{"formula": "rhombohedral In₄Ga₃P₃As₄", "sg": "R3m", "case": "P = 6 GPa", "xc": "HSE06", "calculated band gap [eV]": 1.14}
{"formula": "orthorhombic IrAsTe", "sg": "Pmn2₁", "xc": "PBE0-1/3", "calculated band gap [eV]": 1.87}